Relaxed structures from a DFT study of interstitial Ti in Ge4Se3S (P-1)

They can include metastable forms and reference structures, such as a clean host or a free molecule. Learned potentials proposed many of the starting structures, and made any amorphous part.

A periodic cell (Ge32S8Se24Ti, charge +3, atomic moments summing to 0.8 μB), relaxed in r2SCAN+rVV10 with forces of up to 0.15 eV/Å left:
65
Lattice="-11.7588 0.0165 -0.0215 3.5389 -2.9523 -10.8487 -3.7098 -11.5476 0.0072" pbc="T T T"
Ge -4.857 -4.532 -10.451
Ge -11.863 -13.386 -9.6
Ge -5.948 -13.46 -9.506
Ge -3.46 -10.543 -9.525
Ge -1.033 -7.674 -9.536
Ge -6.847 -7.581 -9.484
Ge -9.274 -10.612 -9.395
Ge 1.39 -4.802 -9.436
Se -2.578 -13.817 -9.264
Se -3.54 -8.006 -9.266
Se -8.473 -13.892 -9.167
Se -5.981 -10.905 -9.244
Se -0.063 -10.892 -9.215
Se -9.358 -8.048 -9.204
Se -1.132 -5.148 -9.239
Se -6.933 -5.034 -9.127
Ti -5.638 -3.73 -7.154
S -3.02 -10.899 -7.138
Se -0.643 -8.011 -7.021
Se -6.448 -7.942 -7.015
S -3.885 -5.258 -7.03
S -10.08 -5.183 -6.996
Se -7.766 -2.15 -6.966
Se -1.798 -2.222 -7.025
S -8.755 -10.799 -6.92
Ge -3.008 -13.289 -6.799
Ge -0.654 -10.532 -6.765
Ge -6.333 -10.459 -6.737
Ge -9.892 -7.615 -6.721
Ge -3.93 -7.65 -6.744
Ge -1.559 -4.752 -6.711
Ge -8.028 -4.616 -6.084
Ge -8.739 -12.882 -5.924
Ge -12.643 -12.792 -4.667
Ge -5.222 -4.14 -4.259
Ge -10.236 -9.574 -4.176
Ge 0.333 -4.049 -4.191
Ge -4.369 -9.717 -4.125
Ge -2.008 -6.986 -4.138
Ge -7.837 -6.922 -4.145
Ge -3.028 -1.254 -4.088
Se -10.196 -12.193 -3.964
S -8.948 -3.637 -4.009
Se -4.317 -12.299 -3.884
S -1.984 -9.393 -3.79
S -7.838 -9.293 -3.819
Se -5.309 -6.575 -3.831
Se -11.251 -6.535 -3.839
S -2.946 -3.623 -3.806
Se -5.893 -3.625 -1.863
Se -9.488 -0.674 -1.838
Se -10.766 -9.395 -1.666
Se -8.316 -6.477 -1.667
Se -11.738 -3.618 -1.678
Se -3.555 -0.679 -1.703
Se -4.88 -9.376 -1.608
Se -2.409 -6.492 -1.618
Ge -8.383 -3.983 -1.552
Ge -13.298 -9.68 -1.45
Ge -7.406 -9.657 -1.423
Ge -6.002 -1.135 -1.447
Ge -0.195 -1.121 -1.351
Ge -10.844 -6.854 -1.325
Ge -4.906 -6.839 -1.26
Ge -2.489 -3.983 -1.344

A periodic cell (Ge32S8Se24Ti, charge +4), relaxed in r2SCAN+rVV10 with forces of up to 0.13 eV/Å left:
65
Lattice="-11.7588 0.0165 -0.0215 3.5389 -2.9523 -10.8487 -3.7098 -11.5476 0.0072" pbc="T T T"
Ge 0.998 -4.529 -10.407
Ge -6.005 -13.365 -9.629
Ge -11.857 -13.458 -9.482
Ge -9.366 -10.522 -9.514
Ge -6.933 -7.658 -9.522
Ge -3.413 -10.648 -9.365
Ge -1.001 -7.588 -9.437
Ge -4.458 -4.815 -9.375
Se -9.451 -7.976 -9.264
Se -8.459 -13.826 -9.248
Se -5.969 -10.876 -9.217
Se -0.125 -10.915 -9.215
Se -3.503 -8.078 -9.176
Se -6.997 -5.133 -9.207
Se -2.63 -13.925 -9.08
Se -1.066 -5.028 -9.05
S -8.933 -10.877 -7.128
Ti 0.132 -3.744 -7.086
Se -6.555 -8.016 -7.007
Se -0.601 -7.964 -6.977
S -9.828 -5.2 -7.034
Se -7.67 -2.202 -7.007
Se -1.823 -2.162 -6.964
S -2.881 -10.831 -6.891
S -4.179 -5.243 -6.906
Ge -8.888 -13.269 -6.8
Ge -6.567 -10.53 -6.766
Ge -9.852 -7.632 -6.751
Ge -12.227 -10.469 -6.729
Ge -4.044 -7.689 -6.695
Ge -7.462 -4.722 -6.697
Ge -2.839 -12.893 -5.858
Ge -2.147 -4.848 -5.878
Ge -6.743 -12.82 -4.732
Ge -11.127 -4.117 -4.241
Ge -5.564 -4.055 -4.177
Ge -10.257 -9.721 -4.118
Ge -4.414 -9.546 -4.135
Ge -7.903 -7 -4.134
Ge -8.92 -1.251 -4.065
Ge -1.94 -6.911 -4.039
S -3.08 -3.657 -3.99
Se -10.212 -12.301 -3.875
Se -4.33 -12.176 -3.944
S -7.876 -9.407 -3.777
S -2 -9.251 -3.804
Se -11.204 -6.558 -3.812
Se -5.39 -6.558 -3.797
S -8.853 -3.611 -3.8
Se -11.798 -3.601 -1.866
Se -3.629 -0.693 -1.798
Se -5.876 -3.64 -1.65
Se -9.469 -0.644 -1.704
Se -10.782 -9.375 -1.599
Se -4.913 -9.405 -1.617
Se -8.302 -6.492 -1.612
Se -2.469 -6.459 -1.631
Ge -2.534 -3.956 -1.53
Ge -7.445 -9.707 -1.41
Ge -13.309 -9.626 -1.413
Ge -0.162 -1.121 -1.445
Ge -5.012 -6.865 -1.283
Ge -8.384 -3.988 -1.319
Ge -6.087 -1.12 -1.339
Ge -10.79 -6.84 -1.222

A periodic cell (Ge32S8Se24Ti, charge +4), relaxed in r2SCAN+rVV10 with forces of up to 0.16 eV/Å left:
65
Lattice="-11.7588 0.0165 -0.0215 3.5389 -2.9523 -10.8487 -3.7098 -11.5476 0.0072" pbc="T T T"
Ge -0.302 -13.174 -10.236
Ge -6.982 -7.675 -9.597
Ge -1.083 -7.704 -9.56
Ge -5.775 -13.447 -9.484
Ge -4.487 -4.794 -9.464
Ge -9.444 -10.628 -9.37
Ge -3.494 -10.508 -9.371
Ge 1.408 -4.717 -9.351
Se -9.482 -8.06 -9.254
Se -3.59 -7.986 -9.253
Se -7.03 -5.121 -9.324
Se -8.289 -13.807 -9.223
Se -6.003 -10.928 -9.225
Se -1.112 -5.154 -9.187
Se -2.428 -13.689 -9.011
Se -0.254 -10.977 -9.017
Se -6.573 -7.971 -7.081
S -4.135 -5.167 -7.074
S -9.882 -5.136 -7.052
Se -7.466 -2.301 -7.123
Ti -1.347 -12.361 -7.017
S -8.88 -10.917 -7.03
S -3.075 -10.748 -6.882
Se -0.581 -7.855 -6.945
Se -1.854 -2.33 -6.894
Ge -6.501 -10.502 -6.769
Ge -4.07 -7.552 -6.781
Ge -9.799 -7.537 -6.761
Ge -7.503 -4.852 -6.81
Ge -8.712 -13.312 -6.697
Ge -1.774 -4.873 -6.71
Ge -12.323 -9.978 -5.842
Ge 0.291 -2.068 -5.768
Ge -4.272 -9.81 -4.591
Ge -8.784 -1.289 -4.256
Ge -7.914 -6.927 -4.168
Ge -2.094 -6.719 -4.162
Ge -10.198 -9.825 -4.079
Ge -5.43 -4.036 -4.145
Ge -3.219 -1.223 -4.129
S -1.93 -9.255 -3.951
Ge -11.156 -3.972 -4.038
Se -4.361 -12.287 -3.866
S -7.895 -9.375 -3.853
Se -11.288 -6.403 -3.893
Se -10.1 -12.317 -3.821
Se -5.396 -6.574 -3.828
S -8.837 -3.615 -3.817
S -3.05 -3.62 -3.777
Se -9.365 -0.693 -1.858
Se -4.906 -9.38 -1.768
Se -10.775 -9.312 -1.696
Se -8.356 -6.478 -1.651
Se -11.82 -3.585 -1.692
Se -2.488 -6.501 -1.634
Se -5.905 -3.629 -1.625
Se -3.485 -0.717 -1.617
Ge -13.244 -9.727 -1.546
Ge -7.417 -9.728 -1.435
Ge -2.637 -3.958 -1.409
Ge -4.998 -6.862 -1.323
Ge -10.849 -6.759 -1.325
Ge -8.408 -3.959 -1.334
Ge -0.045 -1.115 -1.292
Ge -5.97 -1.126 -1.222

A periodic cell (Ge32S8Se24Ti, charge +3, atomic moments summing to 0.8 μB), relaxed in r2SCAN+rVV10 with forces of up to 0.14 eV/Å left:
65
Lattice="-11.7588 0.0165 -0.0215 3.5389 -2.9523 -10.8487 -3.7098 -11.5476 0.0072" pbc="T T T"
Ge -3.747 -10.309 -10.514
Ge -7.094 -7.553 -9.772
Ge -11.714 -13.423 -9.56
Ge -5.782 -13.361 -9.508
Ge -1.136 -7.668 -9.527
Ge 1.34 -4.758 -9.505
Ge -9.263 -10.562 -9.444
Ge -4.478 -4.827 -9.418
Se -3.657 -8.121 -9.281
Se -9.53 -8.03 -9.302
Se -7.025 -5.077 -9.265
Se -8.284 -13.814 -9.216
Se -2.465 -13.766 -9.242
Se -0.037 -10.906 -9.236
Se -5.847 -10.806 -9.239
Se -1.183 -5.118 -9.245
Ti -4.652 -9.469 -7.321
S -9.972 -5.106 -7.145
Se -7.609 -2.223 -7.053
S -8.977 -10.956 -6.982
S -2.851 -10.977 -7.015
Se -0.7 -7.969 -7.035
Se -6.62 -7.915 -7.017
Se -1.68 -2.144 -7.032
S -3.989 -5.01 -6.945
Ge -9.942 -7.503 -6.82
Ge -7.6 -4.747 -6.793
Ge -12.265 -10.469 -6.733
Ge -1.573 -4.672 -6.742
Ge -5.105 -1.849 -6.732
Ge 0.824 -1.836 -6.734
Ge -6.922 -10.478 -5.993
Ge -4 -7.11 -5.953
Ge -7.805 -7.035 -4.588
Ge -10.301 -9.796 -4.205
Ge -4.212 -9.838 -4.151
Ge -11.312 -3.924 -4.154
Ge -5.428 -3.842 -4.178
Ge -8.963 -1.171 -4.177
Ge -1.944 -7.022 -4.096
Ge -3.016 -1.164 -4.112
S -7.818 -9.423 -3.97
Se -11.259 -6.5 -3.937
Se -5.366 -6.459 -3.916
Se -10.152 -12.302 -3.842
Se -4.226 -12.332 -3.813
S -1.872 -9.389 -3.802
S -8.931 -3.589 -3.844
S -3.031 -3.54 -3.821
Se -8.37 -6.447 -1.888
Se -10.64 -9.384 -1.689
Se -4.773 -9.413 -1.683
Se -2.405 -6.461 -1.68
Se -5.957 -3.619 -1.675
Se -9.367 -0.694 -1.66
Se -3.508 -0.731 -1.653
Se -11.818 -3.598 -1.615
Ge -8.479 -3.904 -1.487
Ge -7.254 -9.784 -1.438
Ge -13.153 -9.727 -1.389
Ge -10.847 -6.867 -1.41
Ge -2.592 -3.904 -1.412
Ge -4.842 -6.931 -1.311
Ge -6.041 -1.081 -1.334
Ge -0.098 -1.068 -1.264

A periodic cell (Ge32S8Se24Ti, charge +3, atomic moments summing to 0.8 μB), relaxed in r2SCAN+rVV10 with forces of up to 0.15 eV/Å left:
65
Lattice="-11.7588 0.0165 -0.0215 3.5389 -2.9523 -10.8487 -3.7098 -11.5476 0.0072" pbc="T T T"
Ge -0.449 -13.236 -10.298
Ge -9.623 -10.054 -10.349
Ge -6.968 -7.612 -9.558
Ge -5.792 -13.43 -9.505
Ge -1.144 -7.616 -9.51
Ge -3.523 -10.546 -9.371
Ge -4.512 -4.892 -9.438
Ge 1.368 -4.794 -9.434
Se -9.49 -7.869 -9.268
Se -7.017 -5.089 -9.253
Se -8.246 -13.92 -9.213
Se -2.59 -13.795 -9.209
Se -6.028 -10.917 -9.215
Se -0.253 -10.765 -9.189
Se -3.623 -8.026 -9.173
Se -1.165 -5.115 -9.169
Ti -10.023 -12.272 -8.789
S -9.887 -5.118 -7.069
S -8.938 -11.046 -6.986
Se -6.596 -7.992 -7.027
S -4.108 -5.149 -7.036
Se -1.74 -2.215 -6.974
Se -7.556 -2.119 -7.004
S -3.042 -10.93 -6.906
Se -0.626 -7.94 -6.925
Ge -6.556 -10.563 -6.759
Ge -7.499 -4.693 -6.768
Ge -9.815 -7.516 -6.656
Ge -4.1 -7.538 -6.712
Ge -1.731 -4.743 -6.69
Ge 0.792 -1.847 -6.613
Ge -12.399 -10.455 -6.458
Ge -5.319 -1.657 -5.876
Ge -4.113 -9.996 -4.702
Ge -1.817 -7.107 -4.628
Ge -10.192 -9.686 -4.084
Ge -7.886 -6.941 -4.09
Ge -11.292 -3.948 -4.135
Ge -9.01 -1.165 -4.1
Ge -3.051 -1.235 -4.058
S -1.825 -9.493 -4
Ge -5.416 -4.05 -4.018
Se -11.198 -6.512 -3.864
Se -4.233 -12.407 -3.823
S -8.914 -3.563 -3.783
Se -10.206 -12.235 -3.708
S -7.826 -9.343 -3.73
Se -5.365 -6.582 -3.721
S -3.034 -3.642 -3.702
Ge -13.25 -9.733 -1.559
Se -10.752 -9.361 -1.618
Se -4.877 -9.364 -1.629
Se -2.52 -6.468 -1.624
Se -8.39 -6.438 -1.58
Se -11.828 -3.592 -1.614
Se -9.364 -0.703 -1.615
Se -3.476 -0.712 -1.578
Se -5.947 -3.629 -1.547
Ge -10.858 -6.854 -1.367
Ge -8.5 -3.889 -1.398
Ge -7.412 -9.727 -1.35
Ge -2.597 -3.893 -1.328
Ge -0.08 -1.098 -1.309
Ge -5.013 -6.854 -1.198
Ge -5.935 -1.129 -1.149

A periodic cell (Ge32S8Se24Ti, charge -1, atomic moments summing to 0.8 μB), relaxed in r2SCAN+rVV10 with forces of up to 0.11 eV/Å left:
65
Lattice="-11.7588 0.0165 -0.0215 3.5389 -2.9523 -10.8487 -3.7098 -11.5476 0.0072" pbc="T T T"
Ge -11.741 -13.362 -9.489
Ge -5.935 -13.393 -9.527
Ge -1.132 -7.718 -9.53
Ge -6.983 -7.459 -9.51
Ge -3.446 -10.576 -9.385
Ge -9.304 -10.364 -9.39
Ge 1.275 -4.742 -9.398
Se -2.53 -13.726 -9.261
Ge -4.582 -4.685 -9.342
Se -8.4 -13.71 -9.217
Se -0.053 -10.817 -9.204
Se -3.635 -8.036 -9.199
Se -9.487 -7.81 -9.193
Se -1.27 -5.165 -9.249
Se -7.074 -4.927 -9.168
Se -5.947 -10.943 -9.055
S -2.922 -10.908 -7.035
S -8.907 -10.687 -7.006
Se -0.734 -7.992 -7.01
Se -6.621 -7.607 -6.983
S -4.032 -5.081 -6.991
S 1.232 -4.922 -6.996
Se -1.596 -2.365 -7.017
Se -7.687 -2.14 -7.006
Ge -2.752 -13.315 -6.737
Ge -8.974 -13.085 -6.74
Ge -12.294 -10.515 -6.727
Ge -4.1 -7.509 -6.703
Ge -10.026 -7.247 -6.688
Ge -7.564 -5.193 -6.667
Ge -1.288 -4.896 -6.641
Ge -6.491 -10.483 -6.54
Ge -5.575 -4.369 -5.27
Ge -6.529 -12.671 -5.155
Ge -10.217 -9.781 -4.169
Ge -4.309 -9.674 -4.171
Ge -8.939 -1.225 -4.208
Ge -7.938 -7.026 -4.091
Ge -2.08 -6.893 -4.044
Ge -11.336 -3.915 -4.043
Se -4.298 -12.202 -3.946
Se -5.464 -6.529 -3.895
Se -10.168 -12.291 -3.768
S -7.838 -9.457 -3.817
S -1.942 -9.347 -3.788
Se -11.316 -6.457 -3.774
S -8.892 -3.617 -3.805
S -2.682 -3.956 -3.734
Ti -4.429 -2.507 -3.583
Se -4.923 -9.353 -1.66
Se -9.475 -0.687 -1.703
Se -10.751 -9.374 -1.641
Se -8.34 -6.48 -1.599
Se -5.889 -3.588 -1.638
Se -3.584 -0.846 -1.621
Ge -7.416 -9.828 -1.453
Ge -13.283 -9.714 -1.452
Se -2.465 -6.582 -1.51
Se -11.749 -3.54 -1.548
Ge -8.422 -3.897 -1.449
Ge -0.242 -1.023 -1.41
Ge -10.832 -6.861 -1.278
Ge -4.985 -6.794 -1.336
Ge -2.514 -4.036 -1.331
Ge -5.902 -1.239 -0.753

A periodic cell (Ge32S8Se24Ti, charge -1, atomic moments summing to 2.1 μB), relaxed in r2SCAN+rVV10 with forces of up to 0.22 eV/Å left:
65
Lattice="-11.7588 0.0165 -0.0215 3.5389 -2.9523 -10.8487 -3.7098 -11.5476 0.0072" pbc="T T T"
Ge -6.965 -7.576 -9.554
Ge -11.725 -13.397 -9.478
Ge -5.935 -13.419 -9.47
Ge -1.075 -7.694 -9.54
Ge -3.452 -10.581 -9.403
Ge -9.331 -10.416 -9.375
Ge 1.275 -4.76 -9.405
Se -2.505 -13.739 -9.26
Se -1.27 -5.147 -9.282
Ge -4.541 -4.761 -9.327
Se -0.072 -10.857 -9.174
Se -3.59 -8.037 -9.237
Se -9.456 -7.88 -9.158
Se -5.975 -10.933 -9.079
Se -7.038 -5.063 -9.142
Se -8.384 -13.774 -8.983
S -2.958 -10.903 -7.046
S -8.92 -10.794 -6.964
Se -0.701 -7.977 -7.016
Se -6.523 -7.823 -7.001
S -4.015 -5.232 -7.006
S 1.249 -4.916 -7
Se -1.53 -2.358 -7.005
Se -7.681 -2.257 -6.992
Ge -2.722 -13.314 -6.737
Ge -12.342 -10.481 -6.697
Ge -3.973 -7.64 -6.726
Ge -9.93 -7.213 -6.653
Ge -7.571 -5.377 -6.676
Ge -1.237 -4.947 -6.693
Ge -9.051 -13.198 -6.571
Ge -6.555 -10.501 -6.607
Ge -5.578 -4.5 -5.335
Ge -6.346 -12.679 -5.07
Ge -10.268 -9.667 -4.109
Ge -4.318 -9.648 -4.135
Ge -9.022 -1.157 -4.15
Ge -7.915 -7.005 -4.039
Ge -2.119 -6.743 -4.025
Ge 0.374 -3.847 -3.992
Ti -4.666 -2.39 -4.016
Se -4.206 -12.203 -3.893
Se -5.422 -6.602 -3.873
S -7.879 -9.408 -3.778
S -1.975 -9.274 -3.769
Se -11.332 -6.375 -3.791
S -8.923 -3.552 -3.805
S -2.724 -3.884 -3.744
Se -10.286 -12.171 -3.637
Se -5.854 -3.525 -1.808
Se -3.61 -0.819 -1.788
Se -4.909 -9.365 -1.631
Se -10.8 -9.285 -1.601
Se -8.342 -6.426 -1.59
Se -9.494 -0.62 -1.631
Se -2.449 -6.534 -1.488
Ge -8.367 -3.834 -1.489
Se -11.728 -3.533 -1.515
Ge -7.417 -9.857 -1.432
Ge -13.343 -9.62 -1.447
Ge -2.54 -3.936 -1.432
Ge -10.857 -6.76 -1.308
Ge -4.956 -6.797 -1.31
Ge -0.231 -1.02 -1.319
Ge -5.962 -1.154 -1.012

A periodic cell (Ge32S8Se24Ti, charge -2, atomic moments summing to 1.5 μB), relaxed in r2SCAN+rVV10 with forces of up to 0.22 eV/Å left:
65
Lattice="-11.7588 0.0165 -0.0215 3.5389 -2.9523 -10.8487 -3.7098 -11.5476 0.0072" pbc="T T T"
Ge -5.896 -13.483 -9.498
Ge -11.68 -13.349 -9.475
Ge -1.103 -7.718 -9.529
Ge -7.003 -7.472 -9.546
Ge -3.416 -10.602 -9.401
Ge 1.249 -4.742 -9.423
Se -2.472 -13.72 -9.262
Ge -9.263 -10.383 -9.317
Se -1.303 -5.173 -9.299
Ge -4.62 -4.72 -9.335
Se -0.017 -10.804 -9.174
Se -3.622 -8.061 -9.237
Se -5.906 -11.014 -9.06
Se -9.479 -7.845 -9.132
Se -7.135 -4.952 -9.128
Se -8.356 -13.749 -8.946
S -2.914 -10.914 -7.041
Se -0.728 -7.956 -7.014
Se -6.579 -7.714 -7.014
S -4.056 -5.215 -7.034
S 1.205 -4.885 -7.017
Se -1.492 -2.413 -7.037
Se -7.675 -2.115 -6.988
S -8.798 -10.778 -6.932
Ge -2.688 -13.315 -6.734
Ge -12.295 -10.462 -6.702
Ge -4.042 -7.621 -6.736
Ge -7.594 -5.462 -6.663
Ge -1.238 -4.976 -6.718
Ge -6.343 -10.536 -6.559
Ge -9.935 -7.16 -6.63
Ge -9.041 -13.132 -6.543
Ge -5.629 -4.476 -5.366
Ge -6.373 -12.683 -5.183
Ge -10.245 -9.69 -4.1
Ge -4.259 -9.685 -4.14
Ti -4.615 -2.401 -4.083
Ge -9.048 -1.142 -4.114
Ge -7.909 -7.023 -4.031
Ge -2.177 -6.672 -4.011
Ge 0.31 -3.848 -3.973
Se -4.224 -12.242 -3.912
Se -5.437 -6.584 -3.865
S -7.852 -9.423 -3.764
S -1.935 -9.319 -3.763
Se -11.375 -6.375 -3.79
S -8.951 -3.532 -3.802
S -2.721 -3.993 -3.721
Se -10.273 -12.198 -3.626
Se -5.862 -3.533 -1.861
Se -3.603 -0.854 -1.808
Se -4.901 -9.391 -1.632
Se -10.798 -9.275 -1.594
Se -8.358 -6.432 -1.598
Se -9.491 -0.656 -1.596
Ge -13.346 -9.64 -1.46
Se -2.455 -6.583 -1.465
Ge -8.377 -3.83 -1.504
Se -11.773 -3.55 -1.497
Ge -7.401 -9.893 -1.428
Ge -2.594 -3.996 -1.414
Ge -10.873 -6.754 -1.306
Ge -4.969 -6.836 -1.297
Ge -0.253 -1.041 -1.346
Ge -5.966 -1.167 -1.047

A periodic cell (Ge32S8Se24Ti, charge -2), relaxed in r2SCAN+rVV10 with forces of up to 0.12 eV/Å left:
65
Lattice="-11.7588 0.0165 -0.0215 3.5389 -2.9523 -10.8487 -3.7098 -11.5476 0.0072" pbc="T T T"
Ge -11.715 -13.382 -9.491
Ge -5.921 -13.429 -9.506
Ge -1.138 -7.716 -9.527
Ge -6.988 -7.437 -9.538
Ge -3.449 -10.599 -9.378
Ge -9.281 -10.347 -9.359
Ge 1.239 -4.75 -9.407
Se -2.501 -13.73 -9.281
Se -1.319 -5.164 -9.256
Ge -4.588 -4.704 -9.345
Se -8.377 -13.733 -9.192
Se -0.031 -10.821 -9.212
Se -3.638 -8.053 -9.206
Se -9.485 -7.803 -9.195
Se -7.095 -4.909 -9.155
Se -5.943 -10.96 -9.037
S -2.896 -10.937 -7.032
S -8.911 -10.645 -6.96
Se -0.72 -7.995 -7.006
Se -6.612 -7.605 -7.004
S -4.063 -5.08 -6.989
S 1.197 -4.924 -6.998
Se -1.555 -2.366 -7.011
Se -7.732 -2.149 -6.995
Ge -2.689 -13.355 -6.734
Ge -9.005 -13.081 -6.7
Ge -12.28 -10.525 -6.74
Ge -4.1 -7.5 -6.704
Ge -10.011 -7.242 -6.675
Ge -7.583 -5.219 -6.643
Ge -1.294 -4.912 -6.646
Ge -6.501 -10.485 -6.509
Ge -5.608 -4.367 -5.235
Ge -6.54 -12.663 -5.144
Ge -10.195 -9.754 -4.193
Ge -4.302 -9.667 -4.167
Ge -8.958 -1.208 -4.187
Ge -7.924 -7.039 -4.087
Ge -2.07 -6.877 -4.049
Ge 0.401 -3.895 -4.033
Se -4.291 -12.197 -3.941
Se -5.449 -6.562 -3.896
Se -10.173 -12.272 -3.795
S -7.817 -9.465 -3.805
S -1.934 -9.34 -3.778
Se -11.312 -6.426 -3.773
S -2.714 -3.953 -3.755
S -8.912 -3.6 -3.793
Ti -4.454 -2.482 -3.692
Se -5.854 -3.582 -1.723
Se -9.463 -0.671 -1.677
Se -10.74 -9.363 -1.649
Se -4.918 -9.362 -1.647
Se -8.33 -6.48 -1.595
Se -11.785 -3.527 -1.557
Se -3.593 -0.903 -1.638
Se -2.462 -6.574 -1.513
Ge -8.385 -3.894 -1.451
Ge -7.404 -9.868 -1.43
Ge -13.269 -9.693 -1.438
Ge -0.242 -1.011 -1.398
Ge -10.825 -6.852 -1.271
Ge -4.978 -6.798 -1.339
Ge -2.564 -4.012 -1.345
Ge -5.911 -1.24 -0.8

A periodic cell (Ge32S8Se24Ti, charge -2, atomic moments summing to 2.6 μB), relaxed in r2SCAN+rVV10 with forces of up to 0.18 eV/Å left:
65
Lattice="-11.7588 0.0165 -0.0215 3.5389 -2.9523 -10.8487 -3.7098 -11.5476 0.0072" pbc="T T T"
Ge -5.946 -13.446 -9.582
Ge -1.091 -7.679 -9.528
Ge -6.968 -7.575 -9.541
Ge -11.69 -13.41 -9.426
Ge -3.445 -10.591 -9.404
Ge -4.54 -4.757 -9.389
Ge 1.26 -4.761 -9.389
Se -2.482 -13.745 -9.254
Ge -9.293 -10.436 -9.331
Se -1.291 -5.133 -9.268
Se -0.043 -10.862 -9.177
Se -3.602 -8.044 -9.23
Se -8.365 -13.799 -9.118
Se -5.965 -10.947 -9.115
Se -9.452 -7.894 -9.144
Se -7.046 -5.051 -9.136
S -2.956 -10.913 -7.045
Se -0.702 -7.983 -7.012
Se -6.532 -7.826 -6.987
S -4.034 -5.206 -7.02
S 1.235 -4.913 -6.987
Se -1.549 -2.346 -7.027
S -8.898 -10.816 -6.931
Se -7.677 -2.219 -6.94
Ge -2.721 -13.332 -6.737
Ge -12.334 -10.496 -6.712
Ge -3.986 -7.609 -6.722
Ge -7.572 -5.379 -6.67
Ge -1.263 -4.919 -6.676
Ge -6.53 -10.532 -6.637
Ge -9.932 -7.209 -6.644
Ge -8.981 -13.268 -6.545
Ge -5.579 -4.482 -5.338
Ge -6.328 -12.703 -5.074
Ge -9.015 -1.156 -4.175
Ge -10.259 -9.671 -4.138
Ge -4.315 -9.652 -4.12
Ge -7.923 -7.005 -4.039
Ge -2.132 -6.747 -4.024
Ge 0.354 -3.826 -3.991
Ti -4.669 -2.369 -3.987
Se -4.201 -12.203 -3.865
Se -5.429 -6.612 -3.865
S -7.873 -9.406 -3.775
S -1.977 -9.267 -3.753
Se -11.352 -6.362 -3.785
S -2.701 -3.853 -3.765
S -8.927 -3.545 -3.805
Se -10.287 -12.168 -3.633
Se -5.852 -3.539 -1.814
Se -3.608 -0.818 -1.778
Se -4.917 -9.372 -1.617
Se -10.804 -9.275 -1.622
Se -8.356 -6.422 -1.589
Se -9.489 -0.617 -1.621
Se -2.471 -6.519 -1.492
Ge -2.557 -3.916 -1.451
Ge -8.365 -3.826 -1.49
Se -11.732 -3.533 -1.506
Ge -7.425 -9.859 -1.424
Ge -13.339 -9.625 -1.419
Ge -10.871 -6.755 -1.3
Ge -4.976 -6.793 -1.313
Ge -0.216 -1.019 -1.287
Ge -5.982 -1.143 -1.046

A periodic cell (Ge32S8Se24Ti, charge +1, atomic moments summing to 0.8 μB), relaxed in r2SCAN+rVV10 with forces of up to 0.15 eV/Å left:
65
Lattice="-11.7588 0.0165 -0.0215 3.5389 -2.9523 -10.8487 -3.7098 -11.5476 0.0072" pbc="T T T"
Ge -5.965 -13.378 -9.59
Ge -1.147 -7.633 -9.552
Ge -11.783 -13.403 -9.524
Ge -6.996 -7.624 -9.492
Ge -3.453 -10.556 -9.421
Ge -9.361 -10.474 -9.419
Ge 1.233 -4.767 -9.406
Ge -4.548 -4.821 -9.315
Se -8.405 -13.808 -9.233
Se -2.537 -13.753 -9.243
Se -5.99 -10.899 -9.183
Se -0.102 -10.89 -9.178
Se -3.631 -8.018 -9.203
Se -9.493 -7.94 -9.173
Se -1.311 -5.091 -9.231
Se -7.032 -5.114 -9.072
S -2.993 -10.889 -7.05
S -8.913 -10.865 -7.02
Se -6.569 -8.032 -6.978
Se -0.755 -7.985 -7.022
S -4.036 -5.183 -6.953
S 1.254 -5.001 -7.002
Se -1.591 -2.288 -7.009
Se -7.622 -2.199 -6.989
Ge -8.861 -13.275 -6.781
Ge -2.787 -13.292 -6.743
Ge -6.554 -10.529 -6.726
Ge -0.621 -10.499 -6.684
Ge -4.031 -7.632 -6.68
Ge -10.062 -7.329 -6.68
Ge -1.295 -4.894 -6.666
Ge -7.655 -4.757 -6.597
Ge -5.52 -4.419 -5.221
Ge -6.248 -12.821 -4.868
Ge -8.975 -1.203 -4.193
Ge -10.216 -9.715 -4.133
Ge -4.334 -9.645 -4.127
Ge -7.984 -6.986 -4.121
Ge -2.074 -6.857 -4.061
Ge -11.273 -3.907 -4.074
Se -5.479 -6.577 -3.929
Se -4.112 -12.187 -3.843
S -7.864 -9.399 -3.801
S -1.975 -9.281 -3.771
Se -11.31 -6.447 -3.795
S -2.636 -3.665 -3.848
S -8.849 -3.593 -3.819
Se -10.208 -12.25 -3.69
Ti -4.628 -2.495 -3.584
Se -3.597 -0.767 -1.663
Se -9.431 -0.632 -1.661
Se -10.762 -9.327 -1.635
Se -4.924 -9.309 -1.634
Se -8.347 -6.449 -1.608
Se -2.497 -6.435 -1.564
Se -11.68 -3.549 -1.555
Se -5.873 -3.542 -1.604
Ge -8.424 -3.9 -1.455
Ge -7.429 -9.764 -1.445
Ge -13.29 -9.651 -1.427
Ge -5.005 -6.737 -1.364
Ge -2.443 -3.894 -1.352
Ge -10.843 -6.802 -1.29
Ge -0.14 -1.042 -1.271
Ge -5.982 -1.092 -1.001
